Simulation summary

- Hf2BeB3 (space group #187), spin-orbit: if heavy: Ziman's formula (on r2SCAN's electron-phonon coupling, with PBEsol's spin-orbit correction) temperature coefficient of resistivity (TCR) due to electron-phonon scattering at room temperature 0.486 % per K